DFT results

Crystal & Symmetry & Case & Theory & Result \\
\hline
Na5Pr4Si4O16F & I-4 & F vacancy & r2SCAN with HSE06 band edges & FWHM at 300 K of the luminescence from hole capture by a centre of charge 0 0.72 eV \\
C$_{24}$H$_{24}$Cl$_{6}$Cu$_{2}$N$_{4}$O$_{8}$(001) slab & P$\bar{1}$, No. 2 & top layer Cl (out of CCl), then Cl, C, 2 H, Cl (out of CCl), H, C (out of CH), OH, C, CuO$_{2}$H$_{2}$ (out of CuO$_{2}$H$_{3}$) and O, from the bulk band edges & HSE06 & electron affinity 3.75 eV \\
LiMgInMo$_{3}$O$_{12}$(010) slab & P$\bar{1}$, No. 2 & top layer O, then 2 O and Mo & r2SCAN & outward displacement of the outermost O atoms relative to the slab centre 0.78 Å \\
BaGeTeO$_{6}$ & P$\bar{6}$c2, No. 188 & barium-site vacancy (VBa), growth conditions most conducive to defect formation & r2SCAN with HSE06 band edges & formation energy E$_{f}$ of the defect with charge +2 for a Fermi level at the top of the valence band 2.46 eV; formation energy E$_{f}$ of the defect with charge +1 for a Fermi level at the top of the valence band 4.53 eV; formation energy E$_{f}$ of the defect with charge -1 for a Fermi level at the top of the valence band 6.40 eV; formation energy E$_{f}$ of the defect with charge -2 for a Fermi level at the top of the valence band 8.26 eV \\